DFT results

rhombohedral MoBr₆ (No. 148) (under 2 GPa) was studied in rVV10, where its frequency of the lowest Γ-point optical mode (negative values denote imaginary frequencies) equals 58.61 cm-1.
tetragonal Pt₅GaP (No. 123) (-3% [110] uniaxial strain) was studied in rev-vdW-DF2, where its density of electronic states g(E) within roughly 0.2 eV on either side of the Fermi level equals 0.204 states/eV per atom, its energy relative to the unstrained structure equals 15.11 meV atom⁻¹ and its uniaxial stress σ (positive in tension) equals -10.74 GPa.
Within MACE-MPA-0 (machine-learned potential), NaGeSb (P63mc) (remark: without LO-TO splitting) is found to have a maximum zone-center phonon frequency (no LO-TO splitting) of 181 cm-1.
Cd2MgS2Te (P3m1) was studied in hybrid DFT (HSE06), where its calculated minimum direct band gap equals 1.015 eV and its hole effective mass (harmonic mean over directions) equals 0.328 m_0.
cubic Be₄Se₃O (No. 215) (+2% axial strain along [110] at fixed cross-section) was studied in GFN1-xTB (tight binding), where its energy relative to the unstrained structure equals 3.121 meV atom⁻¹ and its uniaxial stress σ (positive in tension) equals 3.264 GPa.
Sn2Ge3Si3 (Amm2) was studied in GFN1-xTB (tight binding), where its average volume per atom equals 25.2 Å^3/atom.
Within DFT-LDA, CsTlCaBrI3 (Imm2) is found to have a frequency of the lowest Γ-point optical mode (negative values denote imaginary frequencies) of -36.21 cm-1.
Within PET-MAD-S 1.6 (machine-learned potential), cubic Rb₂SCl₆ (No. 225) (remark: without LO-TO splitting) is found to have a maximum zone-center phonon frequency (no LO-TO splitting) of 362 cm-1.
rhombohedral AlB₃As₄ (No. 160) (under 16 GPa) was studied in DFT (PBEsol), where its density of electronic states g(E) within roughly 0.2 eV on either side of the Fermi level equals 0.147 states/eV per atom.
β-GaS (P63/mmc) (+2.4% shear strain between [1-100] and [0001]) was studied in DFT-LDA, where its calculated energy band gap equals 1.53 eV. Experimentally, unstrained GaS (P63/mmc) has a band gap of 2.5 eV.
monoclinic TiMoS₃Se (No. 8) was studied in r2SCAN+rVV10, where its density ρ equals 4.623 g/cm3, its mean nearest-neighbour distance equals 2.418 Å, its a-axis lattice constant equals 13.24 Å, its b equals 3.319 Å, its unit-cell edge length c equals 5.774 Å and its conventional unit-cell parameter β equals 115.4 °.
Within hybrid DFT (HSE06), tetragonal AgInSnSe₄ (No. 82) is found to have a calculated energy band gap of 1.63 eV. When AgInSnSe4 (tetragonal) is measured, the band gap is 0.94 eV.